DFT results

[r²SCAN+rVV10] bare Ir(111) slab, surface Ir atom (bonded to 9 Ir, and to C of the adsorbate; 0.1 Å above the adsorbate-free surface's top heavy atom) beside intact adsorbed HCHO, adsorbed at a surface density of 0.98 × 10¹⁴ per cm² (remark: at best metastable, as a reacted form is lower): length of the shortest iridium–iridium bond = 2.68 Å, longest Ir–Ir bond length = 2.78 Å, bond length between surface Ir and adsorbate C = 2.08 Å